We ran transition-state theory on ωB97M-V//r2SCAN+rVV10 on the reaction Ru(PhEt)(Et-chd·H)* + H2 → Ru(Et-chd·H)(H2)* + PhEt (with further changes of bonds) on amorphous HfO₂ (6.7 OH/nm²) after the reaction O-H* + Ru(PhEt)(Et-chd) → O-Ru(PhEt)(Et-chd·H)* (surface cell area 1.19 nm², p = 10 Pa) (remark: not checked against measurements; a lower path may exist; one patch of a glass that a learned potential made; the precursor's own reaction is doubtful; the saddle covers only part of the step; with estimated vibrations) and found that its log10(k/s⁻¹) from the adsorbed state at 250 °C is -2.4.

When the reaction Hf(NMe2)4 → Hf(NMe2)3* + NMe2* (Hf(NMe2)4 = tetrakis(dimethylamido)hafnium) at a full inhibitor layer of 1-hexene (bound by BuCHCH2 → C6H11* + ½ H2; 3.4 per nm²), less one molecule per cell, on clean W(110) surface (surface cell area 1.48 nm², p = 10 Pa) is calculated with transition-state theory on rev-vdW-DF2//r2SCAN+rVV10 (remark: not checked against measurements; with estimated vibrations), the log10(k/s⁻¹) from the adsorbed state at 250 °C is -9.6.

When the reaction MoOCl4 → MoOCl4* (with its Mo=O added across a bond of the surface's Si, which opens) on α-cristobalite SiO2(101) with 4.9 OCH3 per nm² (1.63 nm² cell, gas at 10 Pa) is calculated with transition-state theory on optB88-vdW//r2SCAN+rVV10 (remark: r2SCAN+rVV10 missed its lab check on sticking probabilities; with estimated vibrations), the log10(k/s⁻¹) from the adsorbed state at 250 °C is -16.1.

When the reaction [C5H4N]* + Ru(tmm)(CO)3 → [C5H4N]Ru(tmm)(CO)2* + CO (Ru(tmm)(CO)3 = tricarbonyl(trimethylenemethane)ruthenium) at a full inhibitor layer of pyridine (bound by pyridine → C5H4N* + ½ H2; 4.7 per nm²), less one molecule per cell, on clean Cu(111) surface (surface cell area 1.48 nm², p = 10 Pa) is calculated with transition-state theory on rev-vdW-DF2//r2SCAN+rVV10 (remark: not checked against measurements; from a constrained structure, not a true saddle; with estimated vibrations), the log10(k/s⁻¹) from the adsorbed state at 250 °C is -18.2.

We ran transition-state theory on optB88-vdW//r2SCAN+rVV10 on the reaction [C4H9S]* + GaMe3 → Me* + [C4H9S]GaMe2 (GaMe3 = trimethylgallium) at a full inhibitor layer of butanethiol (bound by BuSH → C4H9S* + ½ H2; 5.6 per nm²) on clean TiN(100) (surface cell area 1.78 nm², p = 10 Pa) (remark: not checked against measurements; from a constrained structure, not a true saddle; its electronic state is in doubt; the products lie above the transition state; the reference layer relaxed to a lower form; the top may be a constrained point on the way into the layer; with estimated vibrations) and found that its log10(k/s⁻¹) from the adsorbed state at 250 °C is -8.3.